formula  symmetry  case  method  remark  result
Ta6WC7  C2/m  neutral W vacancy, 56-atom cell  PBEsol  -  electronic density of states near the Fermi level (within about 0.4 eV) 0.306 states/eV per atom
Sr2As  I4/mmm  neutral Sr vacancy (8-fold site), 30-atom cell  LDA  -  total spin moment per cell 0.018 μB; largest atomic spin magnetic moment 0.002 μB
AlGaSSe₂  #9  (0 1 0) face, t_film = 11.5 Å  r2SCAN  -  ionization potential 6.19 eV
AlGa₅N₃As₃  #156  Sn_Ga defect (site 5 of 5), 1 in every 15 substituted  r2SCAN  -  substitution energy E_sub 2.04 eV
zincblende beryllium sulfide  #216  Bi_Be defect, dopant: Bi, 12.5%  DD-r²SCANH  doubtful  total spin moment per cell 0.333 μB; largest atomic spin magnetic moment 0.054 μB
Ti₃Nb₂Hf₂C₇  #166  Zr_Hf defect, dopant: Zr, 25%  r2SCAN  -  electronic density of states near the Fermi level (within about 0.4 eV) 0.202 states/eV per atom
K2CuO2  I4/mmm  -  PBEsol  -  atomic volume 19.3 Å³ per atom
TlCl2Br  Cm  sheet, 2 layers  HISS+SOC  -  calculated band gap Eg 3.26 eV
KBa3Nb4O12  P4/mmm  N substituting for O (site 3 of 3), 1 in 24  WC  doubtful: it includes the strain energy of another functional's geometry  substitution energy E_sub 2.71 eV
HfH2Se2  P-1  neutral Se vacancy, 35-atom cell  HSE06  -  calculated energy of the lowest unoccupied state relative to the highest occupied state 0.000 eV
Ga4AlP5  R3m  (11-20) surface, 5.8 Å film  r2SCAN  -  surface energy γ 1.00 J/m^2
Tl2CdGeS4  I-42m  -  PET-MAD-S 1.6 (machine-learned potential)  -  elastic stiffness constant C44 6.85 GPa; ν_VRH 0.331; polycrystalline longitudinal sound velocity 2.780 km/s; shear sound speed (polycrystalline) 1.399 km/s; Debye temperature from elastic constants 159.3 K
Rh₂YB₂C  #139  (1 0 0) face, t_film = 3.7 Å  LDA  doubtful: it includes the strain energy of another functional's geometry  surface energy γ 2.22 J/m^2
AgAuYCa  #216  -  r2SCAN  -  lattice parameter along the a axis 7.208 Å; density ρ 7.695 g/cm3; mean nearest-neighbour distance 3.121 Å; shortest interatomic distance 3.121 Å
Ca4RhAg3  R-3m  neutral Ca vacancy (next to 5 Ag, 6 Ca and 3 Rh), 32-atom cell  r²SCAN+D3(BJ)-ATM  -  electronic density of states near the Fermi level (within about 0.4 eV) 0.427 states/eV per atom
AlBN₂  #160  (11-20) face, t_film = 7.1 Å  HSE06  -  calculated min. direct gap 3.559 eV
MoTa₅  #164  Mn_Mo defect, 1 in every 6 substituted  HSE06  -  substitution energy E_sub 2.10 eV
GaAu  #62  (1 1 0) face, t_film = 7.8 Å  r2SCAN  doubtful  electronic density of states near the Fermi level (within about 0.2 eV) 0.286 states/eV per atom
LiCaGaN2  P21/c  As substituting for N (site 2 of 2), 1 in 16  optB86b-vdW  -  calculated largest Eg near the Fermi energy 1.937 eV; calculated energy of the lowest unoccupied state relative to the highest occupied state 1.937 eV
V₂TiHf₂Se₁₀  #164  neutral vanadium on the Hf site, 45-site supercell  PBEsol+DMFT  -  max. long-lived d moment (PM state) 1.588 μB; largest instantaneous d-shell magnetic moment 2.222 μB
Cu₂Au₄Ba₃  #12  (0 0 1) face, t_film = 8.7 Å  PET-OMAD-S (machine-learned potential)  -  surface energy γ 0.47 J/m^2
Zn₃RhCa₂  #166  Va_Rh[0] defect, 24-site supercell  LAK  -  electronic density of states near the Fermi level (within about 0.4 eV) 0.514 states/eV per atom
Ga₂Zn₂Pt₂Mg  #166  Va_Ga[0] defect, 28-atom supercell, referenced to the pure elements  HSE06  doubtful: it includes the strain energy of another functional's geometry  defect formation energy 1.47 eV
PdNaKSe₂  #36  -  BEEF-vdW  -  reciprocal of the direction-averaged inverse hole effective mass 1.741 m_e
AlGa₂Pt₄Y  #166  In_Al defect, 1 in every 4 substituted  LAK  doubtful: it includes the strain energy of another functional's geometry  substitution energy E_sub 1.89 eV
ordered In₀.₂Ga₀.₈As₀.₈Sb₀.₂  #44  (1 0 0) face, t_film = 8.3 Å  r²SCAN+D3(BJ)  -  calculated band gap Eg 0.99 eV
InBiNa₂Se₄  #10  Bi_Na[0] defect (site 1 of 2), 32-site supercell  vdW-DF2  -  calculated largest Eg near the Fermi energy 0.604 eV
BiNiAu  #216  Al_Ni defect, 1 in every 8 substituted  BLYP  doubtful  electronic density of states near the Fermi level (within about 0.4 eV) 0.521 states/eV per atom
Sc2NbSi2  P4/mbm  Zr substituting for Sc, 1 in 12  LDA  doubtful: it includes the strain energy of another functional's geometry  substitution energy E_sub -0.42 eV
Sn₂Mg₅SrO  #8  -  PBEsol  -  compression modulus 47 GPa
Sn₃Cu₂  #167  (0001) face, t_film = 5.2 Å  HSE06  -  electronic density of states near the Fermi level (within about 0.2 eV) 0.339 states/eV per atom
Zn₃Hg₂Cd₂Te₇  #8  Va_Cd[0] defect (site 1 of 2), 42-atom supercell, referenced to the pure elements  PET-MAD-S 1.6 (machine-learned potential)  -  defect formation energy 2.29 eV